{"compound": "α-tin(II) oxide", "system": "H(i)–Y(Sn) center, charge 0, C4v symmetry, local vibrational mode: the highest of 2, mainly a stretch of Y-H", "method": "DFT (r2SCAN)", "share of the mode's kinetic energy (on the defect's H)": 0.99, "angle of the motion from the c axis (for the defect's H) [degrees]": 0}
{"compound": "2×1-reconstructed Si(100) with both atoms of each dimer terminated by one H apiece", "system": "Si3H8 adsorbed, 1.18 nm² cell, gas at 10 Pa", "method": "transition-state theory on HSE06-D3(BJ)//r2SCAN+rVV10", "remark": "not checked against measurements", "log10 of the equilibrium fractional coverage by the intact molecule, ignoring reactions (250 °C)": -7.2}
{"compound": "bare (100) face of TiN", "system": "reaction [C2H3O2]* + Ru(C6H6)(chd) → [C2H3O2]Ru(C6H6)* + chd (Ru(C6H6)(chd) = (benzene)(1,3-cyclohexadiene)ruthenium) at a full inhibitor layer of acetic acid (bound by AcOH → C2H3O2* + ½ H2; 5.6 per nm²), 1.78 nm² cell, gas at 10 Pa", "method": "transition-state theory on optB88-vdW//r2SCAN+rVV10", "remark": "not checked against measurements; a higher saddle may lie on the way; a spectator ligand has slipped on or left its metal; from a constrained structure, not a true saddle; the constraint may raise the top; with estimated vibrations", "log10 of the reverse rate constant in s⁻¹ (250 °C)": 2.4}
{"compound": "5-layer stack of BN in Ab Bc Ab Ca Ab stacking", "system": "sites lettered from the bottom, anions in capitals", "method": "optB86b-vdW", "remark": "not checked against measurements", "lattice constant (fixed at the lone layer's) [Å]": 2.510, "interlayer binding energy (per interface) [meV/Å²]": 25.54, "electrostatic potential step (vacuum above minus below) [mV]": -6.7, "out-of-plane 2D polarization (positive upward) [pC/m]": -0.059}
{"compound": "PbBr2⁻ formation by electron attachment to gas-phase PbBr3 with loss of a neutral bromine atom", "method": "ωB97M-V//ωB97X-D3(BJ)", "remark": "not checked against measurements", "thermochemical threshold energy at 0 K [eV]": -1.13}
{"compound": "splitting of chemisorbed Ir(CO) into a iridium adatom and adsorbed CO on Ir(211)", "method": "harmonic transition-state theory on RPBE//rev-vdW-DF2", "log10 of the forward rate constant in s⁻¹ (200 °C)": 7.1, "log10 of the forward rate constant in s⁻¹ (300 °C)": 8.1, "log10 of the forward rate constant in s⁻¹ (400 °C)": 8.8, "log10 of the backward rate constant in s⁻¹ (300 °C, per site at unit coverages)": 8.1}
{"compound": "gallium monoarsenide", "system": "Ir(i) center, net spin 1 μB at charge +2 and 2 μB at charge +1", "method": "DD-r2SCAN + one-dimensional multiphonon theory with HSE06 coupling", "remark": "the spin is unsure; from an extrapolated curve; such values missed their lab check badly, and real capture can be far faster", "direct multiphonon capture cross-section at 300 K (hole capture at charge +1) [cm²]": 1.6e-15}
{"compound": "dication [Fe(C2H8N2)(H2O)4]²⁺ in water", "system": "octahedral, quintet, ligand bound by 2 amine N; ligand, in any protonation state: ethylenediamine", "method": "ωB97M-V/SMD//B3LYP-D4 with no outer waters", "lowest Wiberg bond order from Fe to the ligand's amine N": 0.20, "highest Wiberg bond order from Fe to the ligand's amine N": 0.21, "lowest Wiberg bond order from Fe to water": 0.14, "highest Wiberg bond order from Fe to water": 0.16}
{"compound": "gas-phase oxidative addition IrCp(CO) + H2O → IrHCp(OH)(CO)", "method": "r2SCAN-D4//ωB97X-D3(BJ)", "remark": "the same calculation in ωB97M-V missed its lab check on activation energies; strong spin-orbit coupling is left out", "activation enthalpy at 298 K (from separated reactants, triplet path) [kJ/mol]": 104.7}
{"compound": "Ru (0001), bare", "system": "reaction AlMe3 → C3H8Al* + H* (by C-H scission; AlMe3 = trimethylaluminium) at a full inhibitor layer of butanethiol (bound by BuSH → C4H9S* + ½ H2; 5.7 per nm²), 1.57 nm² cell, gas at 10 Pa", "method": "transition-state theory on r2SCAN+rVV10", "remark": "not checked against measurements; a higher saddle may lie on the way; from a constrained structure, not a true saddle; other bonds change too; the inhibitors move aside, over an unknown barrier; the top may be a constrained point on the way into the layer; with estimated vibrations", "log10 of the net rate per site in s⁻¹, ignoring competing reactions (150 °C)": -27.0, "log10 of the net rate per site in s⁻¹, ignoring competing reactions (250 °C)": -22.1, "log10 of the net rate per site in s⁻¹, ignoring competing reactions (350 °C)": -18.7}
{"compound": "bare W(110)", "system": "trimethylamine adsorbed, 1.13 nm² cell", "method": "r2SCAN+rVV10", "molecular adsorption energy (negative if bound) [eV]": -1.43}
{"compound": "the aqueous cleavage of the In-O bond of In(OH)2(H2O)-OSn(OH)3 (a cluster model of an oxide of In, Ga, Zn or Sn, such as IGZO or ITO) by HCl", "system": "3 further explicit waters, etchant at 1 mol/L, its parts already together, a path on which the metal first binds the new group", "method": "ωB97M-V/C-PCM//B3LYP-D4", "remark": "this method missed its lab check; the change with temperature is unreliable; the metal has fewer neighbors than in many solids, so may react far more easily than its film; the metal may hold too few waters; ωB97M-V's barriers on metals are below measured ones; forms with a further bridge, which can be much lower, were left out", "log10 of the Eyring rate per bond in s⁻¹ (80 °C, 1 mol/L of preassociated etchant)": 3.3}
{"compound": "[1-210]-tilt (20-21) symmetric grain boundary in hexagonal close-packed zirconium", "method": "RPBE", "remark": "not checked against measurements", "work of separation [J/m²]": 2.74}
{"compound": "SiGe cluster model SiH(GeH3)F-H undergoing Si-H oxidation by H2O2 in water", "system": "3 further explicit waters, etchant at 1 mol/L, multistep oxidation", "method": "LC-ωPBE-D3(BJ)/SMD//B3LYP-D4", "remark": "this method missed its lab check; the change with temperature is unreliable", "log10 of the Eyring rate per bond in s⁻¹ (80 °C, 1 mol/L of etchant)": -6.8}
{"compound": "β-Si3N4(0001) surface with 6.0 NH2 groups and 6.0 NH groups per nm²", "system": "etch step (*N)2(*NH)Si(OH) + HCOOH(g) → (*N)(*NH)Si(OCHO)(OH) + *NH (HCOOH breaking the Si-N back bond (to *N)), 1.50 nm² cell", "method": "HSE06-D3(BJ)//r2SCAN+rVV10 with a ωB97M-V cluster correction", "remark": "r2SCAN+rVV10 missed its lab check on barriers; a higher saddle may lie on the way", "activation barrier (from the adsorbed state) [eV]": 1.92, "transition-state energy (relative to the separated reactants) [eV]": 1.23, "reverse barrier (from an intermediate) [eV]": 0.20, "overall barrier (largest rise from any state to a later one) [eV]": 1.92}
{"compound": "gas-phase ligand exchange Ru(C2H5)Cp(CO)2 + Al(CH3)2Cl → RuCpCl(CO)2 + Al(C2H5)(CH3)2", "method": "PW6B95-D3(BJ)//ωB97X-D3(BJ)", "remark": "not checked against measurements", "activation enthalpy at 298 K (from separated reactants, singlet path) [kJ/mol]": 102.5}
{"compound": "cubic gold", "space_group": "Fm-3m", "system": "exchange of a solute Fe atom with a neighboring Au vacancy, 2.92 Å jump with fractional vector 0, 0.5, 0.5", "method": "DFT (r2SCAN)", "remark": "not checked against measurements", "energy barrier [eV]": 0.54}
{"compound": "polar orthorhombic (space group No. 29) Hf0.5Zr0.5O2 with Ge on 6.25% of cation sites and uncompensated V_O on 1.56% of the O sublattice", "system": "stress-free, one quasi-random Hf15Zr15Ge2O63 cell, uniform polarization reversal through the tetragonal structure", "method": "DFT (r2SCAN)", "remark": "the same calculation in r2SCAN+rVV10 missed its lab check; the tetragonal structure is distorted; real films switch at far lower fields", "intrinsic coercive field from the path's steepest slope (forward) [MV/cm]": 10.4, "intrinsic coercive field from the path's steepest slope (backward) [MV/cm]": 11.1}
{"compound": "gas-phase dissociative ionization e⁻ + ZrCp(NH2)2 → ZrCp(NH2) + NH2⁺ + 2 e⁻", "method": "r2SCAN-D4//ωB97X-D3(BJ)", "remark": "not checked against measurements", "thermochemical threshold energy at 0 K [eV]": 15.22}
{"compound": "COH adsorbate on the Ni/Si-terminated NiSi(111) facet", "method": "rev-vdW-DF2", "remark": "this method missed its lab check", "formation energy (against CH4(g), H2O(g) and H2(g)) [eV]": 2.03}
{"compound": "monoclinic (P21/c) Hf0.5Zr0.5O2 with La on 6.25% of the cation sites, compensating vacancies on 1.56% of the O sites and uncompensated vacancies on 3.12% of the O sites", "system": "stress-free, one quasi-random Hf15Zr15La2O61 cell", "method": "DFT-PBEsol", "remark": "not checked against measurements", "shortest edge of the pseudocubic cell [Å]": 5.118, "middle edge of the pseudocubic cell [Å]": 5.229, "longest edge of the pseudocubic cell [Å]": 5.278}
{"compound": "abstraction MoOCl3(g) + CH3(g) → MoOCl2(g) + CH3Cl(g)", "method": "transition-state theory with Eckart tunneling on PW6B95-D3(BJ)//ωB97X-D3(BJ)", "remark": "not checked against measurements", "log10 of the rate constant in cm³ molecule⁻¹ s⁻¹ (100 °C, high-pressure limit)": -15.7, "log10 of the rate constant in cm³ molecule⁻¹ s⁻¹ (200 °C, high-pressure limit)": -15.1, "log10 of the rate constant in cm³ molecule⁻¹ s⁻¹ (300 °C, high-pressure limit)": -14.8, "log10 of the rate constant in cm³ molecule⁻¹ s⁻¹ (400 °C, high-pressure limit)": -14.5}
{"compound": "oxygen vacancy with incorporated hydrogen near the interface between amorphous SiO2 and the amorphous InGaZnO4 beneath it", "system": "5.6 Å into the amorphous SiO2 from interface 1", "method": "DFT (r2SCAN)", "remark": "one site in one model; one charge is only metastable; the passivant doesn't stay bonded at the defect; an unsure charge correction; its depth differs with its charge; the same calculation in HSE06 missed its lab check", "transition level above valence band of amorphous InGaZnO4 (+3/+2) [eV]": 2.50}
{"compound": "wurtzite Al0.75Sc0.25N with silicon substituted on 6.25% of cation sites and a compensating cation-vacancy concentration of 2.08% of cation sites", "system": "(0001) film at -3% biaxial strain, one quasi-random Al32Sc12Si3N48 cell", "method": "DFT (LDA)", "remark": "not checked against measurements", "longitudinal sound speed along c at open circuit [km/s]": 9.59}